Computed values

atomic N adsorbed on hydroxylated α-Al2O3(0001), with 5.1 terminal OH and 5.1 bridging OH per nm², surface coverage 0.73 /nm² by r2SCAN+rVV10 (remark: at best metastable, as a reacted form is lower in r2SCAN+rVV10) => shortest hydrogen bond donated by surface O-H groups, H···N distance 2.29 Å
acetic acid adsorbed on Si(111), with one OH on each top Si atom, molecular adsorption, coverage 0.87 nm⁻² by r2SCAN+rVV10 (remark: an idealized termination) => length of the shortest O-H···O H-bond, measured from the surface H atom to the acceptor 1.77 Å, largest adsorption-induced change in C-O bond length -0.031 Å, largest adsorption-induced change in O-H bond length 0.024 Å, largest change in carbon-carbon bond length on adsorption -0.007 Å
SiH2(NHtBu)2 adsorbed on hydroxylated rutile SnO2(110), with 4.7 terminal OH and 4.7 bridging OH per nm², molecular adsorption, coverage 0.58 nm⁻² by r2SCAN+rVV10 (remark: at best metastable, as a reacted form is lower in r2SCAN+rVV10) => shortest hydrogen bond donated by surface O-H groups, H···N distance 1.84 Å, largest adsorption-induced change in Si-N bond length 0.029 Å, largest adsorption-induced change in C-N bond length 0.023 Å, largest adsorption-induced change in N-H bond length 0.014 Å